Calculated properties

Calculations on orthorhombic WMo2CoRu in Fmm2 with r2SCAN (remark: doubtful: the cell and its end members may not have kept one structure) yield an energy of mixing from WMo2Co2 and WMo2Ru2 in the I4mm structure of 29.42 meV/atom.